Calculated properties

Crystal & Symmetry & Case & Method & Shortest bond length of F at the dislocation core in the -1 charge state [Å] & Loewdin partial charge of the fluorine atom at the dislocation core, for overall defect charge -1 [e] & Distance r from the core center, most stable site, charge state -1 [Å] & ΔV/V (Voronoi) of its most favorable site in the clean core (q = -1) [%] \\
\hline
InP & F-43m, No. 216 & F_i at the 90° P-core Shockley partial, Burgers vector 1/6⟨112⟩, line along ⟨110⟩, glide plane (111), core structure: glide set, with the double-period reconstruction, one defect per 16.7 Å of line & r2SCAN meta-GGA & 2.26 & -0.55 & 1.8 & 1.8 \\